DFT results

formula & case & functional & remark & result \\
\hline
sublimation 2 Pr(C2H12B2N)3(s) → Pr2B12C12H72N6(g) (C2H12B2N has SMILES [BH3-][N+]([BH3-])(C)C) & chain structure, space group P21/c, 4 formula units per primitive cell & r²SCAN+rVV10//rev-vdW-DF2 & the same calculation in rev-vdW-DF2 missed its lab check on differences between like compounds & static sublimation energy without vibrational contributions 187.6 kJ mol⁻¹; latent heat of sublimation at 298 K, estimated by subtracting 2RT from the static energy 182.6 kJ mol⁻¹ \\
solid C8H12GeO8 (SMILES CC(=O)[O][Ge]([O]C(C)=O)([O]C(C)=O)[O]C(C)=O) & molecular crystal, space group P-421c, 2 formula units per primitive cell, hypothetical packing copied from the Si analogue & rev-vdW-DF2 & this method missed its lab check on differences between like compounds; this functional's sublimation energies depend on the pseudopotentials & static sublimation energy without vibrational contributions 119.4 kJ mol⁻¹; ΔH$_{sub}$(298 K) 113.7 kJ mol⁻¹; static sublimation energy without molecular relaxation 136.5 kJ mol⁻¹; intramolecular energy change on going from the crystal conformation to the relaxed gas-phase conformation -17.1 kJ mol⁻¹ \\